First-principles data

Q: What does r2SCAN+rVV10 give for K3AuPo2 [R-3c, no. 167] (gap: own, wavelength: 589, thickness: 500)?
A: The calculated optical absorption edge minus bandgap is 0.39 eV, the calculated Kane energy at the minimum direct band gap is 0.00 eV, the difference in optical absorption threshold between polarizations is 0.31 eV, the α at λ = 589 nm is 0.01 per μm, the maximum theoretical power conversion efficiency (PCE) of a solar absorber layer 500 nm thick is 14.4 % and the 589 nm refractive index is 2.79.